Simulation summary

DFT-LDA predicts that perovskite LuGaO3 [Pnma] has a formation energy from the elements of -3.05 eV/atom.